Computed values

LaAl (Cmcm, orthorhombic) by r²SCAN -> width of hyperbolic range 0.00 eV, mean interband ε2 from 800 to 2500 nm 46
Ba2PtAg3In4 (P-4m2, tetragonal) by r²SCAN -> width of hyperbolic range 0.00 eV, mean interband ε2 from 800 to 2500 nm 37